crystal & symmetry & case & method & remark & result \\
\hline
Cu3Au-type PtCu3 & - & -2% (110) biaxial strain & r2SCAN & doubtful & mean Fermi velocity 5.831 10⁵ m/s \\
Pb2S3 & P21/c & - & HSE06 & - & density 6.563 g/cm³; mean distance to the nearest neighbour 2.627 Å; lattice constant a 8.891 Å; lattice constant b 6.585 Å; lattice constant c 9.661 Å; β of the conventional cell 114.0 ° \\
trigonal CaMgCu2Al2 & P-3m1 & - & LDA & - & density of states within about 0.2 eV of the Fermi level 0.399 states/eV per atom \\
orthorhombic MgZrO3 & Amm2 & - & HSE06 & - & onset of strong absorption (10 per μm) 5.932 eV; reflectance at 589 nm 8.813 %; refractive index at 589 nm 1.844; extinction coefficient at 589 nm 0.000; refractive index at 193 nm 2.284; extinction coefficient at 193 nm 0.230 \\
cubic TaFe4Zn & F-43m & - & MACE-MPA-0 (machine-learned potential) & - & shear modulus (Hill average) 81.90 GPa; Young's modulus (Hill average) 214.1 GPa; elastic constant C11 277.3 GPa; elastic constant C12 138.5 GPa; elastic constant C44 91.46 GPa; Poisson's ratio (Hill average) 0.307 \\
orthorhombic SrPd2AsP3 & Imm2 & -0.8% (010) biaxial strain & LDA & - & volume 19.4 Å³/atom \\
orthorhombic PbMg2Se2Te & Immm & [001] axis strained uniaxially by +1.5% & PBEsol & - & volume 25.5 Å³/atom \\
orthorhombic Hf3NiP & Cmcm & - & HSE06 & - & density of states within about 0.2 eV of the Fermi level 0.301 states/eV per atom \\
rhombohedral MgAlGaHfO6 & R3 & - & BLYP & - & mean electron effective mass 0.44 m_e \\
rhombohedral Nb5C4N & R-3m & - & PBEsol & without LO-TO splitting & highest zone-center phonon frequency 662 cm-1 \\
Au2Cu & Cmmm & - & LAK & - & calculated band gap 0.00 eV \\
rock-salt NpP & - & - & LDA & - & volume 20.5 Å³/atom \\
tetragonal Ti4CrMoNi2 & P4/mmm & - & r2SCAN & - & calculated band gap 0.00 eV \\
Ca2MgRh2 & Immm & - & PET-OMat-S (machine-learned potential) & - & shear modulus (Hill average) 24.70 GPa; Young's modulus (Hill average) 65.44 GPa; Poisson's ratio (Hill average) 0.325; longitudinal speed of sound in a polycrystal 4.490 km/s; transverse speed of sound in a polycrystal 2.288 km/s; elastic Debye temperature 273.0 K \\
Sn3Si5C6Ge2 & P3m1 & +0.8% biaxial strain in the (0001) plane & rev-vdW-DF2 & - & density of states within about 0.4 eV of the Fermi level 0.142 states/eV per atom; energy relative to the unstrained cell 1.571 meV/atom; mean in-plane stress, positive in tension 2.019 GPa \\
hexagonal SnMgSeTe & P63mc & - & HSE06 & - & calculated smallest direct gap 1.726 eV; hole mass (harmonic mean over directions) 0.438 m_e \\
Na6Si2O7 & P2/c & - & SevenNet-0 (machine-learned potential) & without LO-TO splitting & highest zone-center phonon frequency 928 cm-1 \\
tetragonal Sr2Lu2O5 & P4/mmm & - & HISS+SOC & - & mean electron effective mass 0.39 m_e \\
tetragonal Mg2AgAlSe4 & I-42m & - & MACE-MPA-0+D3(BJ) (machine-learned potential) & - & bulk modulus 54 GPa \\
LaYTa2O8 & C2 & -1% biaxial strain in the (001) plane & r2SCAN & - & energy relative to the unstrained cell 2.011 meV/atom; mean in-plane stress, positive in tension -2.264 GPa \\
monoclinic Re2MoTe6 & C2/m & - & rev-vdW-DF2 & doubtful: two programs disagree under rev-vdW-DF2 & formation energy 0.03 eV/atom \\
monoclinic Ni4Sn3Sb & Cm & - & WC & - & density of states within about 0.2 eV of the Fermi level 0.475 states/eV per atom \\
rhombohedral AgNi2Sn4 & R-3m & - & LDA & - & volume 19.0 Å³/atom \\
trigonal Ti2Ni3Si4 & P-3m1 & - & r2SCAN & - & lattice constant a 3.804 Å; lattice constant c 10.08 Å; density 5.051 g/cm³; mean distance to the nearest neighbour 2.318 Å \\